First-principles data

tetragonal TaMo2(110) surface (No. 123), t_film = 4.5 Å by r2SCAN+SOC → surface energy 3.0 J/m2
trigonal Sr2RhGa6(10-10) surface (No. 164), t_film = 20.8 Å by PET-MAD-S 1.6 (machine-learned potential) → surface energy 0.6 J/m2